Computed values

1. (0 1 0) Mg2Cd2ZnS5 surface (Cm), 8.0 Å thin film: SevenNet-l3i5 (machine-learned potential) surface energy per unit area 0.46 J m⁻²
2. monoclinic wolframite ScNbO4, yttrium incorporated on the scandium sublattice, sublattice concentration 1/4: DFT (PBEsol) substitution energy E_sub -0.16 eV
3. Al6C3N2 (R-3m), copper incorporated on the aluminum sublattice (next to 3 C), x_Cu = 4.17%: PBE0 (remark: doubtful) total magnetic moment per cell 0.500 μ_B, largest atomic spin magnetic moment 0.017 μ_B
4. IrPtGe4, (110) film, about 8 Å thick, with Co for the outermost Ir: hybrid DFT (HSE06) calculated bandgap 0.00 eV
5. ZrTi2PdO (I4/mcm), neutral zirconium on the palladium site, 30 atoms per supercell: PBEsol+DMFT long-time d-shell moment in the paramagnet (maximum over sites) 0.324 μ_B, largest instantaneous d-shell moment m_inst 1.631 μ_B
6. BaAuAgGe2 (I-4m2): PET-MAD-S 1.6 (machine-learned potential) softest optical mode frequency at q = 0 (negative if unstable) 35.85 cm^-1
7. Ti4C2AsP (P-6m2), neutral titanium vacancy (site 2 of 2), pure-element reservoirs, 32-atom supercell: optPBE-vdW (remark: doubtful: it includes the strain energy of another functional's geometry) defect formation energy 4.42 eV
8. (1 0 0) InSb surface (P42/mnm), 11.9 Å thin film: DFT (r2SCAN) average nearest-neighbor distance ⟨d_NN⟩ 2.810 angstrom, distance between the top and bottom atomic planes of the slab 9.577 angstrom, shortest nearest-neighbor distance 2.767 angstrom